When an O atom (bonded to 2 In and 2 Zn at 1.94 to 2.63 Å) in amorphous In-Ga-Zn oxide (In:Ga:Zn = 1:1:4) (defect-free, quenched sample 2) is calculated with r2SCAN with semicore states (remark: such values missed their lab check; a learned potential made the glass), the ¹⁷O quadrupolar coupling constant C_Q is 3.75 MHz.
We ran r2SCAN meta-GGA on an O atom (bonded to 2 Ga and 1 Zn; 3.50 Å from the defect) at an O vacancy holding one H (charge -1; as H on metal; the missing O was bonded to 1 In and 2 Zn; nearest metals Zn at 1.9 Å, In at 2.4 Å, Zn at 2.8 Å, Ga at 3.2 Å and Ga at 3.4 Å) in low-density a-InGaZnO₄ (ρ = 5.24 g/cm³) (remark: such values missed their lab check; a learned potential made the glass; metals trap two of the electrons, and in HSE06 such forms are almost never as stable as charge +1) and found that its ¹⁷O quadrupolar coupling constant C_Q is 5.90 MHz and its ηQ is 0.37.
When an O atom (bonded to 3 In and 1 Zn; 3.48 Å from the defect) at an O vacancy holding one H (charge +1; as H on metal; the missing O was bonded to 2 In and 1 Zn; nearest metals In at 2.1 Å, In at 2.1 Å, Zn at 2.2 Å, In at 3.2 Å and Zn at 3.2 Å) in In-Ga-Zn oxide (amorphous, 5:1:3 metal atomic ratio) is calculated with LAK on r2SCAN geometries (remark: such values missed their lab check; a learned potential made the glass), the ¹⁷O quadrupolar coupling constant C_Q is -0.89 MHz.
When an O atom (neighbours Ga at 1.80 Å (which has 4 O), In at 2.16 Å (6 O), In at 2.18 Å (5 O); 2.98 Å from the defect) at an O vacancy (charge +2; the missing O was bonded to 2 In and 1 Ga; nearest metals In at 2.5 Å, In at 2.6 Å, Ga at 2.9 Å, Ga at 3.1 Å and In at 3.5 Å) in amorphous In-Ga-O with In:Ga = 3:1 is calculated with HSE06 on r2SCAN geometries (remark: such values missed their lab check; a learned potential made the glass), the ¹⁷O quadrupolar coupling constant C_Q is 5.06 MHz and the ηQ is 0.67.